formula, space group, theory, density [g/cm³], energy above competing phases [meV/atom], cohesive energy [eV/atom], states at Fermi level [per eV per atom]
MgAl6Si4, R-3c, r2SCAN, 2.57, 293, 3.55, 0.43